Compound, Space group, System, Theory, Remark, Defect formation energy of the +1 charge state for EF at the valence band edge [eV], Defect formation energy of the 0 charge state for EF at the valence band edge [eV], Defect formation energy of the -1 charge state for EF at the valence band edge [eV], Defect formation energy of the -2 charge state for EF at the valence band edge [eV], Defect formation energy of the -3 charge state for EF at the valence band edge [eV]
LiSi2N3, "Cmc2_1, No. 36", "P-for-Si substitution (P_Si), in the growth that favours it most", r2SCAN with HSE06 band edges, further charges may be stable, -2.13, 3.11, 7.27, 12.89, 18.43